Computed values

r2SCAN meta-GGA gives Ca2Rh3 (space group Cmce) an electronic density of states at the Fermi level N(EF) of 0.60 per eV per atom. r2SCAN meta-GGA predicts that Rh2FeNb (space group P4/mmm) has an electronic density of states at the Fermi level N(EF) of 0.50 per eV per atom. r2SCAN meta-GGA gives Cr5Ge3 (space group I4/mcm) an electronic density of states at the Fermi level N(EF) of 0.62 per eV per atom. r2SCAN meta-GGA predicts that AuRhLa2 (space group R-3m) has an electronic density of states at the Fermi level N(EF) of 0.49 per eV per atom. r2SCAN meta-GGA predicts that RhCa3Ba (space group P1) has an electronic density of states at the Fermi level N(EF) of 0.67 per eV per atom. r2SCAN meta-GGA gives MnTiP (space group P-62m) an electronic density of states at the Fermi level N(EF) of 0.49 per eV per atom. r2SCAN meta-GGA predicts that RhMg2Ge2 (space group C2/m) has an electronic density of states at the Fermi level N(EF) of 0.26 per eV per atom. r2SCAN meta-GGA predicts that PdRh2NiSc4 (space group R-3m) has an electronic density of states at the Fermi level N(EF) of 0.56 per eV per atom.